{"compound": "copper dialuminide", "space_group": "#140", "system": "iodine trapped by the aluminum vacancy, I adjacent to 4 Cu and 11 Al, including the cost of creating the vacancy, HI as I source with H2 as by-product, elemental reservoir for the removed Al", "method": "RPBE on rescaled r2SCAN geometries", "remark": "not checked against measurements", "solution energy (without zero-point energy) [eV]": 2.55, "solution energy (with zero-point energy from r2SCAN) [eV]": 2.56}
{"compound": "amorphous 4:2:3 indium-gallium-zinc oxide", "system": "In atom (neighbours O at 2.05, 2.15, 2.15, 2.18 and 2.25 Å; nearest metal Zn at 3.00 Å; 5.08 Å from the defect) at an O vacancy (charge +1; the missing O was bonded to 1 In, 1 Ga and 2 Zn; nearest metals Ga at 1.9 Å, Zn at 2.2 Å, Zn at 2.2 Å, In at 2.9 Å and Ga at 3.2 Å)", "method": "HSE06 on r2SCAN geometries", "remark": "not checked against measurements; a learned potential made the glass; this method's Ga and In couplings were 30 to 70% too small in two measured radicals; the isotropic part lacks core polarization; this form is never the stable one in HSE06", "isotropic ¹¹⁵In hyperfine coupling [MHz]": 51.8, "principal ¹¹⁵In hyperfine value (smallest in size) [MHz]": 50.4, "principal ¹¹⁵In hyperfine value (middle in size) [MHz]": 50.7, "principal ¹¹⁵In hyperfine value (largest in size) [MHz]": 54.3}
{"compound": "monoclinic hafnium oxide", "space_group": "#14", "system": "complex formed by H at an interstitial site and N at an interstitial site (H_i–N_i), spin magnetic moments of 0 and 1 μB in charge states 0 and -1, respectively", "method": "r2SCAN + one-dimensional multiphonon theory with HSE06 coupling", "remark": "one charge is never the lowest (negative U); the host also self-traps holes; other routes probably dominate; such values missed their lab check badly, and real capture can be far faster", "direct multiphonon capture cross-section at 300 K (hole capture at charge -1) [cm²]": 1e-17}
{"compound": "bare GaN(10-10) slab", "system": "etch step CH3F(g) → CH3 (on 1 N) + F (on 1 Ga) (CH3F breaking its C-F bond), supercell cross-section 0.99 nm²", "method": "r2SCAN+rVV10", "remark": "charges from the smooth valence density", "Bader charge of the reacting Ga atom at the transition state [e]": 1.71, "Bader charge of the reacting N atom at the transition state [e]": -1.48, "Bader charge of the reacting C atom at the transition state [e]": 0.00, "Bader charge of the reacting F atom at the transition state [e]": -0.68}
{"compound": "interstitial hydrogen in amorphous gallium zinc oxide (Ga:Zn = 1:1)", "system": "realization no. 6 of the 162-atom cell", "method": "DFT-HSE06", "remark": "a learned potential made the glass; the activation energy is too high, to judge by measurements", "long-range migration barrier from the deepest site (charge +1) [eV]": 1.35}
{"compound": "nickel monoaluminide", "space_group": "#221", "system": "vacancy-mediated Co diffusion, substitutional on the Al site, paired with V_Al", "method": "PBEsol on r2SCAN geometries", "remark": "the same calculation in r2SCAN missed its lab check; an upper bound", "activation energy of diffusion at a fixed vacancy concentration [eV]": 1.89}
{"compound": "Y–Hf pair (neutral atoms, isolated)", "system": "most stable electronic state found", "method": "scalar-relativistic r2SCAN", "highest occupied orbital energy (0.35 Å apart) [eV]": -3.48, "highest occupied orbital energy (0.4 Å apart) [eV]": -4.05, "highest occupied orbital energy (0.45 Å apart) [eV]": -4.76, "highest occupied orbital energy (0.5 Å apart) [eV]": -5.12, "highest occupied orbital energy (0.6 Å apart) [eV]": -5.28, "highest occupied orbital energy (0.7 Å apart) [eV]": -4.95}
{"compound": "hydroxylated m-ZrO2(-111) surface (4.5 bridging OH/nm²)", "system": "reaction [C4H10O3P]H* + Hf(NMe2)4 → [C4H10O3P]Hf(NMe2)3* + HNMe2 (Hf(NMe2)4 = tetrakis(dimethylamido)hafnium) at a full inhibitor layer of butylphosphonic acid (bound by BuPO3H2 + OH* → PC4H10O3* + H2O; 4.5 per nm²), 1.33 nm² surface unit cell, gas-phase pressure of 10 Pa", "method": "transition-state theory on rev-vdW-DF2//r2SCAN+rVV10", "remark": "not checked against measurements; an unconfirmed saddle; the reference layer relaxed to a lower form; with estimated vibrations", "Arrhenius activation energy of the reaction from the adsorbed state (250 °C) [eV]": 0.57, "log10 of the rate constant of the reaction from the adsorbed state in s⁻¹ (250 °C)": 4.4, "log10 of the reaction probability per collision (250 °C)": -9.8}
{"compound": "polar o-Hf0.5Zr0.5O2 with 3.12% of the cations replaced by Sr and 1.56% of the O sites left vacant as compensation", "system": "(111)-oriented film, ε = -3% (biaxial), one Zr16Hf15SrO63 special quasirandom structure, monodomain, x1 along the long cell axis, x3 along P referenced to fluorite", "method": "DFT (LDA)", "remark": "not checked against measurements", "piezoelectric constant e33 [C/m²]": -3.02, "piezoelectric constant e31 [C/m²]": -0.91, "piezoelectric constant e32 [C/m²]": -2.26, "piezoelectric constant e15 [C/m²]": -0.05, "piezoelectric constant e24 [C/m²]": 0.77}
{"compound": "Ru2Si", "space_group": "Pnma", "system": "randomly placed Ru atoms on Si sites, 6.2 per 100 lattice sites, or 19% of the Si sites", "method": "LDA on PBEsol geometries", "density of states at the Fermi level [states/(eV atom)]": 0.75}
{"compound": "reaction NH2* → NH* + H* on Rh(111) precovered with 6.0 NH per nm²", "system": "cell cross-section 1.01 nm^2", "method": "harmonic transition-state theory on RPBE//rev-vdW-DF2", "log10 of the forward rate constant in s⁻¹ (200 °C)": 0.8, "log10 of the forward rate constant in s⁻¹ (300 °C)": 3.0, "log10 of the forward rate constant in s⁻¹ (400 °C)": 4.6, "log10 of the backward rate constant in s⁻¹ (300 °C, per site at unit coverages)": 3.0}
{"compound": "wurtzite ZnO", "space_group": "P63mc", "system": "P on O's site, charge 0, spin 1/2, about C1 symmetry, nucleus: P with 4 Zn at 2.26 to 2.29 Å, part of the defect and with the most spin", "method": "DFT-HSE06", "net spin on the atom (in its Voronoi cell) [electrons]": 0.549, "net s spin on the atom (in its PAW sphere) [electrons]": 0.007, "net p spin on the atom (in its PAW sphere) [electrons]": 0.328, "net d spin on the atom (in its PAW sphere) [electrons]": 0.002}
{"compound": "amorphous 1:1:2 indium-gallium-zinc oxide", "system": "O atom (bonded to 2 Ga and 2 Zn; 3.44 Å from the defect) at interstitial H (charge -1; as a hydroxyl; nearest metals Zn at 2.3 Å, Zn at 2.3 Å, Ga at 2.5 Å, Ga at 2.8 Å and In at 3.0 Å)", "method": "DFT-r2SCAN", "remark": "such values missed their lab check; a learned potential made the glass; metals trap two of the electrons, and in HSE06 such forms are almost never as stable as charge +1", "quadrupole coupling C_Q of ¹⁷O [MHz]": 2.95, "field-gradient asymmetry η": 0.67}
{"compound": "bare RuAl(110)", "system": "surface Ru atom (bonded to H, 6 Al and 4 Ru, and to C and Pt of the adsorbate; 0.2 Å above the adsorbate-free surface's top heavy atom) beside intact adsorbed Pt(MeCp)Me3, coverage 1.00 per nm²", "method": "RPBE ΔSCF on r2SCAN+rVV10 geometries", "remark": "its lab check passed, but had no case like this; partly dissociated, with a bond stretched by over 18%; its calibration, in a metal, may not carry over; at best metastable, as a reacted form is lower", "core-level Ru 3d5/2 binding energy (from the Fermi level, calibrated to one measured line) [eV]": 279.13}
{"compound": "CNH2* → CNH* + H* on Mo(321)", "method": "r2SCAN+rVV10//rev-vdW-DF2", "remark": "not checked against measurements", "reaction energy (each species adsorbed separately) [eV]": -0.82}
{"compound": "gaseous IF6", "system": "name: iodine hexafluoride", "method": "ωB97M-V//ωB97X-D3(BJ)", "remark": "not checked against measurements; unsure, as CCSD(T) disagrees", "vertical ionization energy [eV]": 11.11, "adiabatic ionization energy [eV]": 10.45}